Calculated properties

We ran rev-vdW-DF2 on GaB<sub>5</sub>N<sub>4</sub>As<sub>2</sub> [P3m1] (at p = 8 GPa) and found that its ΔV/V<sub>0</sub> is -11.23 %.
When barium titanium tin oxide (Ba<sub>3</sub>Ti<sub>2</sub>SnO<sub>9</sub>) [P4/mmm] (at p = 8 GPa) is calculated with GGA-PBE, the ΔV/V<sub>0</sub> is -4.573 %.